Compound; Symmetry; System; Functional; Remark; Result
Cs3KAg2Sb2; Pm; -; Hartree-Fock; -; "G_VRH 4.26 GPa; Young's modulus E in the Hill approximation 11.39 GPa; frequency of the highest optical mode at Γ in the computed cell 159.4 cm^-1; energy relative to the composition-weighted average of K2AgSb and Cs2AgSb in their Cmcm forms 12.84 meV per atom; polycrystalline Poisson's ratio ν (Hill average) 0.336; polycrystalline P-wave velocity 2.120 km s⁻¹"
tetragonal Sc2Zr2Ag; I4/mmm; -; SevenNet-0 (machine-learned potential); -; "G_VRH 15.04 GPa; Young's modulus E in the Hill approximation 42.18 GPa; elastic constant C11 97.35 GPa; elastic constant C12 54.23 GPa; elastic constant C13 64.25 GPa; elastic constant C33 84.86 GPa"
rhombohedral Ta2Nb3Mn; R-3m; -; MACE-MPA-0 (machine-learned potential); -; frequency of the lowest Γ-point optical mode (negative values denote imaginary frequencies) 99.49 cm^-1
rhombohedral V4W; R-3m; at 12 GPa; rev-vdW-DF2; -; mean atomic volume 13.1 Å3/atom
monoclinic Na2LaYSe4; P2/m; -; DFT (PBEsol); without LO-TO splitting; highest phonon wavenumber at q = 0 (without LO–TO splitting) 204 cm^-1
CdGdPtGe2; I-4m2; -; r2SCAN meta-GGA; -; mean atomic volume 19.6 Å3/atom
tetragonal BeMgSnSiP4; I-4; -; DFT (PBEsol); -; E_f -0.27 eV/atom
rhombohedral H4SnNBr3; R3; -; MACE-MPA-0 (machine-learned potential); -; "G_VRH 3.72 GPa; Young's modulus E in the Hill approximation 10.00 GPa; elastic constant C11 21.43 GPa; elastic constant C12 12.93 GPa; elastic constant C13 7.26 GPa; elastic constant C33 9.79 GPa"